DFT results

Calculations on Be2MnTe3 in Imm2 with DFT-HSE06 yield a calculated direct gap E_g^dir of 2.62 eV.